1. regular Si-N bond near the interface of Si3N4-covered polar Al0.25Ga0.75N faces, 1.1 Å into the amorphous Si3N4 from interface 2, the N face, (000-1), of Al0.25Ga0.75N against Si3N4, total charge 0, reaction: among the atoms of Si-N + a free H atom, a step that forms N-H: HSE06 (remark: one path at one site in one model; a more direct path may be much lower; an end point may not be fully relaxed; more than one step, with one saddle converged; not checked against measurements) energy of the transition state relative to the neutral site alone and a free H atom -0.17 eV